MgO (Fm-3m), Ba on Mg's site
functional: r²SCAN
barium Bader net charge at a total defect charge of 0: 1.33 e

ZnInGaO4 (R3m), Ba_In defect
functional: r²SCAN
barium Bader net charge at a total defect charge of -1: 1.51 e

ceria (CeO2) (Fm-3m), Ba on Ce's site
functional: r²SCAN
barium Bader net charge at a total defect charge of +2: 1.59 e
barium Bader net charge at a total defect charge of 0: 1.56 e
barium Bader net charge at a total defect charge of -2: 1.53 e

ScAl7N8 (Cm), Ba_Sc defect, an ordered alloy
functional: r²SCAN
barium Bader net charge at a total defect charge of +2: 1.39 e
barium Bader net charge at a total defect charge of +1: 1.34 e
barium Bader net charge at a total defect charge of -1: 1.24 e

Cu2O (Pn-3m), Ba_Cu defect
functional: r²SCAN
barium Bader net charge at a total defect charge of +1: 1.47 e

m-HfO2, Ba_Hf defect
functional: r²SCAN
remark: this charge state isn't settled
barium Bader net charge at a total defect charge of +4: 1.60 e
barium Bader net charge at a total defect charge of +2: 1.58 e
barium Bader net charge at a total defect charge of 0: 1.53 e
barium Bader net charge at a total defect charge of -2: 1.52 e

zinc-blende GeSi (F-43m), Ba_Ge defect
functional: r²SCAN
barium Bader net charge at a total defect charge of 0: 1.10 e
barium Bader net charge at a total defect charge of -1: 1.14 e
barium Bader net charge at a total defect charge of -2: 1.16 e

wurtzite AlN (P63mc), Ba on Al's site
functional: r²SCAN
barium Bader net charge at a total defect charge of +2: 1.41 e
barium Bader net charge at a total defect charge of -1: 1.26 e

beta-Ga2O3 (C2/m), Ba on Ga's site, on the 4i site with 4 O neighbours at a mean 1.85 Å
functional: r²SCAN
barium Bader net charge at a total defect charge of +2: 1.59 e
barium Bader net charge at a total defect charge of -1: 1.50 e